First-principles data

GB diffusion of Ar in the Σ5 (310)[001] symmetric tilt GB of fcc Rh by RPBE (remark: the same calculation in r2SCAN missed its lab check) -> activation enthalpy of diffusion in the [001] direction, including any defect formation enthalpy 2.02 eV, activation enthalpy of diffusion in the [1$\bar{3}$0] direction, including any defect formation enthalpy 2.16 eV